DFT results

harmonic transition-state theory on r²SCAN+rVV10//rev-vdW-DF2 run on breakdown of CH₃OH* into CH₃* and OH* on an Mo(110) surface carrying a preadsorbed F layer of 7.1 atoms per nm², supercell area of 1.12 nm² (remark: the same calculation in rev-vdW-DF2 missed its lab check on clean surfaces' barriers; the barrier may be too high, as the path starts above the reactants' lowest state; the layer rearranges into a higher form than its reference, and a lower one may exist) finished: log10 of the rate constant of the forward reaction in s⁻¹ at 200 °C = 1.2, log10 of the rate constant of the forward reaction in s⁻¹ at 300 °C = 3.6, log10 of the rate constant of the forward reaction in s⁻¹ at 400 °C = 5.2, common logarithm of the reaction probability per surface collision from the gas phase at 300 °C, layer blocking not included = -4.6
harmonic transition-state theory on optB88-vdW//rev-vdW-DF2 run on surface reaction AlF(ads) + H(ads) → Al(ads) + HF(ads) on Ru(0001) (remark: the same calculation in rev-vdW-DF2 missed its lab check on barriers; only an estimate, as no saddle converged) finished: log10 of the forward rate constant in s⁻¹ at 200 °C, per site at unit coverages = -12.6, log10 of the forward rate constant in s⁻¹ at 300 °C, per site at unit coverages = -7.8, log10 of the forward rate constant in s⁻¹ at 400 °C, per site at unit coverages = -4.4, log10 of the site-normalized backward rate constant in s⁻¹ at unit coverages, 300 °C = 13.1
harmonic transition-state theory on RPBE//rev-vdW-DF2 run on *TiF₄ + *AlCl₂ → *AlCl₂F + *TiF₃ on Al-terminated Al₃Ti(110) finished: log10 of the forward rate constant in s⁻¹ at 200 °C, per site at unit coverages = 6.3, log10 of the forward rate constant in s⁻¹ at 300 °C, per site at unit coverages = 7.4, log10 of the forward rate constant in s⁻¹ at 400 °C, per site at unit coverages = 8.2, log10 of the site-normalized backward rate constant in s⁻¹ at unit coverages, 300 °C = 10.4
harmonic transition-state theory on rev-vdW-DF2 run on scission of surface-bound CCHCHC(C)CHC into surface-bound CCHCHCC and CHC on Rh(211) (remark: this method missed its lab check on barriers) finished: log10 of the rate constant of the forward reaction in s⁻¹ at 200 °C = 2.1, log10 of the rate constant of the forward reaction in s⁻¹ at 300 °C = 4.1, log10 of the rate constant of the forward reaction in s⁻¹ at 400 °C = 5.5, log10 of the site-normalized backward rate constant in s⁻¹ at unit coverages, 300 °C = -1.1